Computed values

Calculations on Mg3Si4O10(OH)2 in P-1, no. 2 (300 K) with r2SCAN+rVV10 yield a median τph (heat carriers) of 5.3 ps.
With DFT-r2SCAN, we obtain for SrMg(CO3)2 in R-3, no. 148 (300 K) a median τph (heat carriers) of 1.5 ps.
Calculations on cadmium disulfate in P21/c, no. 14 (300 K) with DFT-r2SCAN yield a median τph (heat carriers) of 6.9 ps.
Calculations on La2(CN2)NCl in Cmmm, no. 65 (600 K) with DFT-r2SCAN yield a τ_median of heat carriers along the axis of largest κ of 2.6 ps.
With r2SCAN+U, we obtain for U2(C2O4)F6·2H2O in C2/c (at 300 K) a τ_median of heat carriers along the axis of largest κ of 10 ps.
Calculations on BiP3O9 in P21/c (at 600 K) with DFT-r2SCAN yield a median τph (heat carriers) of 2.8 ps.
With r2SCAN+U, we obtain for RbCr(SO4)2 in P-3, no. 147 (300 K) a κ-weighted median phonon lifetime for transport along the least conductive direction of 6.1 ps.
With r2SCAN+rVV10, we obtain for uranyl metaborate in C2/c, no. 15 (300 K) a τ_median of heat carriers along the axis of largest κ of 1.6 ps.
Calculations on AgSc(SeO4)2 in C2/m (at 300 K) with DFT-r2SCAN yield a κ-weighted median phonon lifetime for transport along the least conductive direction of 0.86 ps.
With r2SCAN+rVV10, we obtain for Tm(OH)2Cl in Pnma (at 300 K) a κ-weighted median phonon lifetime for transport along the least conductive direction of 28 ps.
With DFT-r2SCAN, we obtain for LiH2C5O4 in P-1, no. 2 (300 K) a τ_median of heat carriers along the axis of largest κ of 4.5 ps.
With DFT-r2SCAN, we obtain for Na4OsH6 in R-3c, no. 167 (300 K) a median τph (heat carriers) of 8.2 ps.